Q: What does HSE06 give for orthorhombic MgSnF4 [Pnna, No. 52]?
A: The calculated band gap is 3.9 eV.